Relaxed structures from a DFT study of these cases:
- C on O's site with added H near the interface of amorphous HfO2 on amorphous InGaZnO4
- C on O's site near the interface of amorphous HfO2 on amorphous InGaZnO4

They can include metastable forms and reference structures, such as a clean host or a free molecule. Learned potentials proposed many of the starting structures, and made any amorphous part.

A periodic cell (CGa20HHf40In20O159Zn20, charge +1), relaxed in HSE06:
261
Lattice="11 0 0 0 11 0 0 0 26.3517" pbc="T T T"
O 7.83 1.056 0.054
O 6.01 8.417 0.087
In 1.676 9.336 0.265
O 4.347 5.74 0.419
O 5.147 0.1 0.481
O 3.396 8.3 0.669
Ga 0.8 4.362 0.756
In 9.441 2.175 0.918
O 10.313 5.612 0.892
Zn 5.204 2.039 1.022
O 0.169 7.986 1.144
O 7.608 9.786 1.518
Zn 6.963 7.517 1.565
O 7.149 5.437 1.698
In 4.816 9.579 1.82
In 1.851 1.059 1.948
In 9.668 9.583 1.884
O 0.72 10.313 1.874
O 0.793 2.894 2.045
O 1.815 5.426 1.959
Zn 7.227 0.582 2.087
O 3.632 2.157 2.218
In 3.613 6.627 2.184
O 6.625 2.421 2.333
Ga 8.954 5.526 2.272
O 8.764 7.474 2.293
Ga 0.637 6.806 2.491
O 9.229 0.871 2.661
O 9.224 3.678 2.663
O 5.341 7.76 2.743
O 3.19 10.455 2.822
Zn 2.899 3.797 2.863
Zn 6.183 4.195 2.928
O 1.979 7.847 3.146
O 4.48 4.922 3.423
O 5.835 10.842 3.428
O 10.452 5.954 3.644
Ga 1.641 9.633 3.599
Zn 4.216 0.933 3.721
Zn 8.154 2.426 3.843
In 0.089 3.878 3.833
O 10.291 9.308 3.935
O 1.222 0.593 4.122
O 7.722 5.974 4.477
In 9.124 7.621 4.52
In 10.191 0.374 4.62
O 1.994 4.067 4.566
In 5.839 7.155 4.665
Ga 6.828 10.373 4.875
O 6.751 3.295 4.955
O 3.747 6.909 4.973
O 7.279 8.639 4.99
O 8.174 0.658 5.246
O 10.226 2.597 5.189
O 3.748 1.688 5.412
In 3.667 4.882 5.473
O 2.097 9.449 5.465
Ga 7.305 4.797 5.847
In 2.022 0.626 6.117
Zn 5.438 2.184 6.055
O 5.707 5.638 6.237
Ga 3.08 8.064 6.188
O 6.009 0.1 6.369
O 9.943 7.525 6.461
O 10.96 10.738 6.519
Zn 0.444 8.802 6.712
O 4.784 8.552 6.831
Ga 10.646 2.998 6.942
Ga 7.742 0.963 7.108
O 0.143 4.727 7.256
O 8.448 4.789 7.284
O 1.852 7.418 7.378
O 3.373 4.447 7.455
Ga 9.825 6.036 7.485
Ga 4.895 10.232 7.539
O 6.523 2.307 7.649
Zn 5.711 7.004 7.642
O 1.01 1.891 7.66
O 3.158 10.812 7.747
O 9.225 2.099 7.772
Zn 1.793 5.547 7.948
O 8.448 10.541 8.078
In 10.39 0.361 8.474
O 7.393 7.083 8.559
O 0.729 9.57 8.841
In 7.89 3.5 8.937
Ga 4.282 4.552 9.118
O 4.59 6.473 9.099
In 7.927 8.92 9.15
O 5.697 10.665 9.117
Zn 2.096 2.22 9.185
O 10.43 6.534 9.211
Ga 2.471 10.079 9.315
Zn 5.535 1.645 9.396
O 3.929 2.74 9.615
O 6.127 4.489 9.791
O 2.486 5.375 9.892
Ga 0.121 8.165 9.878
O 3.752 8.96 9.998
O 7.238 2.068 10.248
Ga 3.299 7.131 10.332
O 2.271 0.494 10.426
O 9.368 3.859 10.434
O 9.982 0.709 10.461
In 6.381 6.459 10.514
O 9.531 8.784 10.52
Ga 9.802 5.599 10.703
O 6.686 8.572 10.814
Ga 5.276 9.783 10.767
O 1.566 7.794 10.94
O 1.373 2.781 10.962
In 8.054 0.467 11.334
Ga 1.767 4.5 11.402
Zn 0.596 0.412 11.493
O 8.304 6.285 11.493
O 4.555 6.773 11.701
O 5.242 1.481 11.767
In 3.26 2.001 11.782
Zn 6.571 3.046 11.866
O 0.181 5.29 11.881
C 5.804 0.2 11.999
O 3.401 4.17 12.259
In 9.94 3.066 12.352
In 8.8 8.262 12.457
O 0.773 9.908 12.71
Ga 1.238 8.183 12.799
O 8.097 2.016 12.87
O 8.577 10.277 12.993
O 10.927 1.435 13.142
O 6.271 4.436 13.133
Ga 3.9 5.76 13.056
H 5.705 10.916 13.058
O 10.603 7.443 13.312
Zn 7.843 5.598 13.467
O 2.231 6.715 13.454
O 2.849 0.972 13.586
O 1.15 3.829 13.701
O 7.491 7.442 13.766
O 9.462 4.494 13.887
Zn 10.381 10.571 13.857
Hf 0.367 5.654 14.111
Zn 6.174 8.556 14.318
O 4.306 8.55 14.36
Hf 7.573 0.841 14.527
Hf 1.383 2.024 14.515
Zn 3.349 10.279 14.519
O 4.402 5.713 14.832
O 5.779 2.089 14.969
Hf 5.739 4.186 15.121
O 1.88 8.928 15.146
O 6.551 10.26 15.287
O 9.163 10.88 15.37
Hf 3.179 7.378 15.644
O 8.421 2.276 15.741
O 0.766 0.335 15.752
O 7.323 5.143 15.778
O 1.693 5.836 15.805
O 10.204 5.922 15.802
O 2.745 2.624 15.939
O -0.001 2.781 15.911
Hf 9.26 4.152 16.07
O 4.191 10.772 16.281
Hf 9.994 1.154 16.629
Hf 4.516 1.692 16.57
Hf 0.976 9.609 16.881
O 5.134 3.736 16.983
O 7.21 7.996 17.043
O 10.485 8.161 17.139
Hf 5.822 9.586 17.119
O 4.486 8.008 17.19
Hf 0.467 6.364 17.389
O 2.039 7.816 17.411
Hf 1.737 3.367 17.565
O 10.88 4.315 17.636
Hf 7.102 6.024 17.844
O 8.457 4.561 17.902
O 10.269 10.55 17.893
O 5.774 1.367 18.091
Hf 8.842 8.774 18.19
O 2.166 10.323 18.3
O 9.255 1.925 18.373
O 3.382 2.36 18.411
O 7.484 10.274 18.379
O 2.047 5.179 18.582
O 0.912 1.993 18.703
O 5.819 5.25 19.037
Hf 3.328 8.587 19.025
O 4.952 9.906 18.951
Hf 5.215 3.294 19.113
O 8.176 7.116 19.175
Hf 9.847 3.711 19.317
O 10.552 6.124 19.347
Hf 9.692 0.422 19.741
Hf 2.495 0.869 19.728
Hf 6.189 0.303 19.892
O 1.516 7.872 19.863
O 9.829 9.143 19.986
O 6.772 2.567 20.217
Hf 1.317 5.837 20.372
O 4.481 1.322 20.469
O 8.578 4.713 20.475
O 4.126 7.495 20.548
O 0.501 0.228 20.679
O 2.858 9.975 20.678
O 9.682 2.193 20.832
O 4.255 3.972 20.781
O 0.369 4.077 20.764
O 8.045 0.124 20.858
Hf 9.199 6.587 20.936
Hf 0.668 9.173 21.169
O 2.231 2.103 21.386
O 5.931 9.958 21.597
Hf 4.472 5.819 21.731
Hf 7.461 3.627 21.791
O 0.024 7.048 21.814
Hf 0.352 2.298 21.936
O 7.908 7.815 21.863
O 6.405 5.33 22.126
O 2.395 5.936 22.061
Hf 4.069 2.405 22.329
Hf 4.072 9.321 22.305
Hf 7.864 9.763 22.405
O 10.044 9.588 22.605
O 1.999 8.706 22.671
O 8.803 5.52 22.84
O 3.932 0.283 22.878
O 6.084 2.506 22.918
O 4.964 7.445 23.098
O 4.041 4.337 23.238
O 8.624 2.902 23.308
O 0.558 0.847 23.495
Hf 7.178 6.736 23.546
Hf 1.417 6.986 23.512
O 0.329 3.425 23.59
O 8.448 0.101 24.019
O 7.208 8.753 24.105
O 3.204 2.17 24.328
Hf 9.602 4.421 24.412
Hf 10.335 10.447 24.428
O 3.904 9.321 24.524
O 6.056 0.337 24.578
Hf 7.229 2.022 24.609
O 10.986 6.037 24.625
O 2.871 6.377 24.733
O 5.82 5.856 24.841
Hf 4.065 0.295 24.906
O 0.541 8.641 24.935
Hf 1.138 2.078 25.054
Hf 3.912 4.368 25.209
O 8.427 6.353 25.227
Hf 4.513 7.453 25.317
O 8.156 3.617 25.663
O 5.488 3.095 25.752
Hf 7.217 10.04 25.782
Hf 10.073 7.288 25.913
O 9.239 9.259 25.911
O 10.731 0.811 25.956
O 10.665 3.333 25.987
O 2.176 3.722 26.033
O 2.322 0.414 26.143
Zn 6.757 4.861 26.254

A periodic cell (CGa20HHf40In20O159Zn20, net moment 1 μB), relaxed in HSE06:
261
Lattice="11 0 0 0 11 0 0 0 26.3517" pbc="T T T"
O 7.895 1.074 0.058
O 6.061 8.421 0.107
In 1.723 9.328 0.24
O 4.371 5.736 0.428
O 5.192 0.098 0.474
Ga 0.872 4.34 0.714
O 3.437 8.291 0.66
In 9.563 2.142 0.899
O 10.399 5.616 0.88
Zn 5.236 2.035 1.003
O 0.198 7.981 1.121
O 7.673 9.794 1.513
Zn 6.98 7.489 1.581
O 7.194 5.422 1.68
In 4.848 9.572 1.806
In 1.89 1.043 1.91
In 9.709 9.539 1.866
O 0.747 10.302 1.854
O 0.772 2.847 1.986
O 1.852 5.377 1.97
Zn 7.277 0.604 2.06
O 3.651 2.154 2.201
Ga 9.009 5.515 2.217
In 3.639 6.617 2.19
O 8.783 7.45 2.312
O 6.611 2.423 2.379
Ga 0.653 6.77 2.456
O 9.245 3.675 2.628
O 9.256 0.894 2.668
O 5.36 7.755 2.768
O 3.212 10.448 2.812
Zn 2.954 3.787 2.884
Zn 6.201 4.222 2.906
O 1.987 7.831 3.105
O 5.864 10.845 3.391
O 4.508 4.9 3.455
O 10.471 5.931 3.627
Ga 1.643 9.621 3.562
Zn 4.246 0.933 3.703
Zn 8.163 2.457 3.837
In 0.107 3.851 3.788
O 10.297 9.296 3.923
O 1.226 0.611 4.094
O 7.668 5.986 4.535
In 9.116 7.598 4.515
In 10.2 0.37 4.592
O 1.998 4.02 4.57
In 5.801 7.183 4.73
Ga 6.849 10.377 4.841
O 3.693 6.857 4.933
O 6.794 3.272 5.041
O 7.286 8.645 4.976
O 8.188 0.658 5.242
O 10.216 2.641 5.192
O 3.756 1.69 5.398
O 2.072 9.44 5.413
In 3.634 4.857 5.522
Ga 7.263 4.817 5.898
In 2.026 0.614 6.081
Zn 5.45 2.154 6.058
Ga 3.011 8.034 6.117
O 5.988 0.086 6.323
O 5.641 5.622 6.295
O 9.914 7.495 6.46
O 10.965 10.732 6.492
O 4.754 8.483 6.721
Zn 0.386 8.785 6.758
Ga 10.643 3.042 6.942
Ga 7.75 0.964 7.089
O 0.062 4.759 7.424
O 8.322 4.888 7.409
O 1.82 7.43 7.357
O 3.288 4.526 7.528
Ga 4.873 10.155 7.461
O 1.008 1.912 7.593
Ga 9.751 6.087 7.583
O 6.486 2.237 7.709
Zn 5.558 6.974 7.715
O 3.129 10.702 7.692
O 9.203 2.159 7.77
Zn 1.736 5.612 8.063
O 8.458 10.591 8.09
In 10.408 0.371 8.428
O 7.185 7.295 8.683
O 0.602 9.521 8.835
In 7.811 3.439 8.938
O 5.731 10.45 9.033
Zn 2.05 2.219 9.157
Ga 4.205 4.532 9.206
O 4.52 6.415 9.242
O 10.233 6.663 9.327
In 7.54 9.204 9.274
Ga 2.381 9.989 9.256
Zn 5.503 1.411 9.417
O 3.954 2.689 9.482
O 6.118 4.455 9.999
O 3.643 8.886 9.998
O 2.382 5.403 10.068
Ga 10.891 8.322 10.063
O 2.199 0.465 10.274
O 7.176 1.907 10.3
O 10.162 0.904 10.389
In 6.327 6.575 10.534
Ga 3.153 7.124 10.527
O 9.021 3.938 10.608
O 9.267 9.021 10.594
Ga 9.61 5.675 10.773
O 1.407 2.753 10.943
O 1.385 7.89 11.062
O 6.478 8.722 11.072
Ga 4.918 9.79 11.124
In 8.422 0.683 11.383
Zn 0.716 0.615 11.585
C 5.136 0.69 11.573
In 3.408 1.928 11.601
Ga 1.679 4.434 11.597
O 8.166 6.413 11.61
Zn 6.741 3.334 11.708
O 4.539 6.731 11.844
O 10.989 5.219 11.895
O 3.429 3.986 12.176
H 5.845 0.833 12.388
In 9.856 3.264 12.504
In 8.57 8.434 12.525
O 0.298 9.951 12.568
O 4.175 9.349 12.805
O 7.928 2.174 12.898
Ga 4.447 5.258 12.9
Ga 1.044 8.321 12.948
O 8.131 10.505 13.011
O 10.736 1.56 13.188
O 6.158 4.529 13.154
O 2.539 1.004 13.292
O 10.376 7.486 13.344
O 1.998 6.706 13.454
Zn 5.514 8.27 13.537
O 1.1 3.909 13.599
Zn 7.735 5.799 13.715
O 7.22 7.639 13.828
Zn 10.255 10.714 13.944
O 9.37 4.632 13.998
Hf 0.221 5.739 14.132
Zn 3.216 10.336 14.127
Hf 1.395 2.122 14.473
Hf 7.429 0.984 14.647
O 4.259 5.548 14.726
O 1.824 8.859 14.755
O 5.649 2.271 15.088
Hf 2.978 7.162 15.274
Hf 5.658 4.252 15.408
O 4.714 8.22 15.362
O 8.954 10.892 15.403
O 0.646 0.322 15.521
O 8.429 2.368 15.73
O 7.337 5.2 15.675
O 6.087 10.84 15.723
O 2.858 2.622 15.839
O 1.644 5.681 15.825
O 0.074 2.796 15.948
O 10.201 6.021 15.917
O 3.332 10.757 16.038
Hf 9.184 4.282 16.201
Hf 4.514 1.268 16.526
Hf 9.992 1.158 16.585
Hf 1.307 9.746 16.717
Hf 5.851 9.05 16.797
O 7.52 8.047 16.944
O 2.401 7.866 17.146
O 10.806 8.266 17.14
O 5.382 4.296 17.344
Hf 0.598 6.417 17.447
Hf 1.758 3.356 17.481
O 10.882 4.348 17.659
O 10.481 10.607 17.824
O 5.105 7.424 17.935
O 5.844 1.477 18.042
O 8.31 4.625 17.965
Hf 9.046 8.757 18.146
Hf 6.748 6.116 18.168
O 9.33 1.976 18.312
O 3.469 2.289 18.255
O 2.262 10.273 18.35
O 5.097 9.936 18.523
O 2.101 5.152 18.552
O 7.954 10.401 18.56
O 1.032 1.991 18.666
Hf 3.544 8.511 19.02
Hf 5.214 3.218 19.154
O 8.129 7.19 19.213
Hf 9.83 3.768 19.307
O 10.591 6.145 19.326
Hf 6.312 0.262 19.748
Hf 9.676 0.407 19.653
Hf 2.557 0.848 19.684
O 5.842 5.293 19.708
O 1.669 7.779 19.694
O 9.985 8.988 19.973
O 6.834 2.506 20.173
O 4.553 1.28 20.369
Hf 1.378 5.774 20.372
O 8.64 4.768 20.543
O 0.53 0.177 20.616
O 2.996 9.929 20.616
O 0.419 4.041 20.725
O 4.26 7.602 20.665
O 9.712 2.192 20.757
O 4.172 3.833 20.795
O 8.106 0.174 20.922
Hf 9.259 6.677 20.92
Hf 0.802 9.129 21.04
O 2.276 2.005 21.385
O 5.991 9.926 21.441
Hf 4.671 5.724 21.596
Hf 7.518 3.555 21.741
O 0.164 7.034 21.747
Hf 0.387 2.24 21.872
O 7.922 7.83 21.868
O 2.545 5.932 21.982
Hf 4.125 2.335 22.321
O 6.511 5.22 22.288
Hf 4.189 9.228 22.252
Hf 7.904 9.78 22.389
O 2.084 8.69 22.602
O 10.075 9.562 22.573
O 4.04 0.23 22.843
O 6.16 2.433 22.886
O 8.952 5.641 22.86
O 5.093 7.393 23.09
O 8.71 2.902 23.241
O 4.149 4.29 23.212
Hf 1.538 6.966 23.445
O 0.607 0.823 23.454
O 0.4 3.393 23.526
Hf 7.25 6.734 23.562
O 8.513 0.122 24.014
O 7.253 8.775 24.11
O 3.256 2.116 24.296
Hf 9.691 4.423 24.337
Hf 10.401 10.421 24.372
O 3.973 9.274 24.499
O 6.123 0.323 24.581
Hf 7.321 1.999 24.57
O 0.099 6.027 24.587
O 2.961 6.35 24.693
Hf 4.127 0.244 24.869
O 5.894 5.857 24.89
O 0.623 8.638 24.892
Hf 1.201 2.067 25
Hf 3.994 4.368 25.174
O 8.499 6.367 25.252
Hf 4.584 7.433 25.314
O 8.227 3.622 25.575
O 5.554 3.092 25.746
Hf 7.285 10.034 25.782
O 10.801 0.808 25.921
O 10.731 3.341 25.933
Hf 10.163 7.281 25.853
O 9.309 9.251 25.883
O 2.251 3.7 25.996
O 2.382 0.381 26.117
Zn 6.839 4.816 26.237

A periodic cell (CGa20HHf40In20O159Zn20, charge -1), relaxed in HSE06:
261
Lattice="11 0 0 0 11 0 0 0 26.3517" pbc="T T T"
O 7.822 1.046 0.015
O 6.06 8.41 0.054
In 1.748 9.332 0.27
O 4.431 5.679 0.423
O 5.147 0.068 0.463
Ga 0.887 4.44 0.768
O 3.421 8.231 0.761
In 9.358 2.281 0.869
O 10.38 5.642 0.913
Zn 5.235 2.026 1.01
O 0.329 7.985 1.171
O 7.602 9.814 1.52
Zn 7.061 7.639 1.593
O 7.237 5.516 1.712
In 4.76 9.598 1.849
O 0.675 10.396 1.803
In 1.831 1.126 1.861
In 9.665 9.675 1.861
O 1.904 5.559 1.984
Zn 7.241 0.608 2.087
O 0.935 3.044 2.1
O 3.653 2.123 2.165
O 6.743 2.472 2.219
Ga 9.036 5.615 2.304
In 3.829 6.458 2.252
O 8.886 7.568 2.257
O 9.224 0.955 2.625
Ga 0.748 6.886 2.59
O 9.271 3.751 2.674
O 5.434 7.81 2.705
Zn 6.278 4.216 2.848
O 3.095 10.492 2.794
Zn 2.85 3.704 2.923
O 4.528 4.647 3.371
O 5.801 10.936 3.401
O 1.792 8.039 3.537
Ga 1.399 9.879 3.596
Zn 4.124 0.93 3.721
O 10.489 6.023 3.668
Zn 8.191 2.517 3.854
In 0.094 3.936 3.904
O 10.292 9.477 3.92
O 1.144 0.842 4.068
O 7.706 6.126 4.427
O 3.747 6.714 4.489
O 1.994 4.122 4.635
In 9.19 7.716 4.558
In 10.151 0.52 4.658
In 5.831 7.418 4.722
Ga 6.807 10.481 4.846
O 6.719 3.377 4.929
O 7.4 8.803 4.904
O 8.132 0.781 5.238
O 10.117 2.704 5.224
Ga 2.809 8.086 5.307
O 3.75 1.786 5.4
In 3.773 4.867 5.433
O 1.966 9.757 5.41
Ga 7.259 4.934 5.744
O 4.543 8.837 5.668
Zn 5.502 2.187 5.978
In 2.014 0.758 6.133
O 5.694 5.843 6.237
O 6.009 0.181 6.383
O 9.84 7.651 6.541
O 10.891 10.811 6.534
Zn 0.453 8.864 6.74
O 1.869 7.468 6.769
Ga 10.494 3.156 7.011
Ga 7.751 0.969 7.132
O 10.924 4.919 7.127
Ga 4.845 9.906 7.112
O 8.361 4.772 7.154
O 3.299 4.762 7.441
Zn 1.616 5.698 7.365
O 0.97 2.027 7.584
O 6.511 2.313 7.707
Ga 9.518 6.213 7.669
O 3.348 10.788 7.741
O 9.152 2.125 7.812
Zn 5.81 6.989 7.799
O 5.928 8.882 8.108
O 8.411 10.626 8.191
In 10.398 0.376 8.461
O 7.759 6.873 8.65
O 0.83 9.537 8.818
In 7.791 3.631 8.892
Zn 5.23 1.582 8.977
In 7.78 8.924 9.102
Zn 1.998 2.272 9.197
Ga 4.122 4.66 9.18
O 10.584 6.699 9.23
O 4.663 6.505 9.303
Ga 2.592 10.068 9.284
O 3.817 2.833 9.353
O 9.644 4.113 9.637
O 6.087 4.423 9.742
Ga 0.127 8.306 10.022
O 3.719 8.867 10.101
O 2.314 0.51 10.365
O 10.25 0.808 10.41
O 2.663 5.393 10.364
C 5.504 0.495 10.534
In 6.487 6.37 10.513
O 9.431 8.831 10.504
Ga 9.883 5.65 10.598
Ga 3.3 7.115 10.673
O 1.246 2.89 10.832
O 6.69 8.512 10.941
Ga 5.16 9.672 11.043
O 1.513 7.909 11.167
In 10.252 2.723 11.264
In 7.354 0.957 11.489
O 8.219 2.839 11.518
O 8.307 6.023 11.519
Zn 0.806 0.309 11.591
In 3.916 1.598 11.601
Ga 1.871 4.342 11.739
O 0.044 5.101 11.902
O 4.768 6.585 12.032
O 3.644 3.639 12.182
In 8.653 8.462 12.38
O 0.168 9.82 12.624
Zn 8.03 4.421 12.738
O 4.577 9.457 12.795
Ga 4.609 4.965 12.915
Ga 0.998 8.224 13.014
O 8.092 10.673 12.979
O 10.853 1.562 13.053
O 2.735 0.946 13.249
O 6.298 1.642 13.209
H 6.183 2.619 13.272
O 1.986 6.595 13.445
O 10.344 7.36 13.379
O 6.234 4.267 13.475
Zn 5.59 8.004 13.488
O 1.368 3.89 13.604
Zn 9.972 10.897 13.679
O 7.427 7.709 13.789
Hf 0.135 5.539 14.03
O 9.384 4.469 14.126
Zn 3.377 10.238 14.071
Hf 1.399 2.035 14.343
O 4.191 5.351 14.743
O 1.92 8.783 14.681
Hf 7.22 0.847 14.854
Hf 2.948 6.99 15.221
Zn 8.348 6.995 15.275
O 4.754 8.016 15.306
O 8.928 10.836 15.399
O 0.661 0.277 15.532
O 5.587 2.276 15.51
Hf 5.685 4.263 15.547
O 8.349 2.32 15.711
O 1.502 5.625 15.811
O 2.767 2.444 15.902
O 0.062 2.744 15.889
O 10.014 6.091 15.938
O 5.964 10.739 15.877
O 7.288 5.362 15.97
O 3.325 10.583 16.003
Hf 9.181 4.162 16.211
Hf 9.996 1.077 16.532
Hf 1.401 9.713 16.618
Hf 4.364 1.18 16.668
O 7.648 8.213 16.726
Hf 5.788 8.902 16.795
O 2.437 7.787 17.12
O 10.828 8.273 17.125
Hf 1.678 3.298 17.446
Hf 0.568 6.41 17.449
O 5.332 4.304 17.51
O 10.829 4.336 17.587
O 10.41 10.59 17.873
O 8.299 4.476 18.038
O 5.202 7.31 17.961
O 5.748 1.4 18.145
Hf 9.075 8.791 18.154
O 9.329 1.984 18.264
O 3.379 2.243 18.315
Hf 6.722 5.902 18.272
O 2.255 10.284 18.314
O 2.046 5.111 18.534
O 5.057 9.836 18.529
O 7.928 10.382 18.628
O 0.944 2 18.709
Hf 3.506 8.468 19.044
O 8.124 7.158 19.094
Hf 5.128 3.14 19.235
Hf 9.826 3.786 19.313
O 10.578 6.058 19.322
Hf 9.615 0.479 19.626
Hf 2.461 0.813 19.72
O 1.623 7.744 19.675
Hf 6.264 0.211 19.796
O 5.864 5.16 19.862
O 9.954 8.8 20.012
O 6.775 2.44 20.214
O 4.468 1.242 20.423
Hf 1.377 5.74 20.382
O 0.452 0.131 20.599
O 8.631 4.783 20.578
O 2.937 9.876 20.613
O 4.221 7.543 20.668
O 9.645 2.227 20.774
O 4.051 3.815 20.831
O 0.414 4.03 20.772
O 8.085 0.168 20.946
Hf 9.249 6.72 20.887
Hf 0.75 9.088 21.066
O 2.192 1.961 21.428
O 5.944 9.905 21.47
Hf 7.472 3.554 21.734
Hf 4.636 5.685 21.664
O 0.153 7.002 21.752
O 7.863 7.82 21.828
Hf 0.317 2.258 21.912
O 2.513 5.918 22.02
Hf 4.055 2.307 22.345
Hf 4.141 9.205 22.283
O 6.492 5.205 22.355
Hf 7.905 9.77 22.396
O 2.047 8.669 22.622
O 10.068 9.536 22.59
O 3.965 0.193 22.866
O 6.09 2.414 22.865
O 8.963 5.701 22.898
O 5.049 7.404 23.117
O 4.121 4.278 23.239
O 8.608 2.972 23.302
O 0.549 0.843 23.474
Hf 1.506 6.948 23.484
O 0.324 3.416 23.562
Hf 7.261 6.741 23.569
O 8.489 0.094 24.008
O 7.288 8.759 24.108
O 3.195 2.111 24.305
Hf 9.65 4.471 24.398
Hf 10.368 10.434 24.407
O 6.074 0.298 24.549
Hf 7.2 2.03 24.598
O 3.902 9.259 24.559
O 0.074 6.051 24.654
O 2.938 6.333 24.726
Hf 4.077 0.24 24.889
O 5.896 5.858 24.881
O 0.598 8.652 24.939
Hf 1.132 2.1 25.032
Hf 3.99 4.337 25.2
O 8.497 6.343 25.303
Hf 4.567 7.417 25.35
O 5.522 3.003 25.681
O 8.21 3.604 25.686
Hf 7.239 10.042 25.772
O 10.721 0.867 25.917
O 10.727 3.39 26.011
O 2.23 3.723 26.024
Hf 10.171 7.304 25.965
O 9.296 9.269 25.951
O 2.325 0.395 26.117
Zn 6.946 4.994 26.25
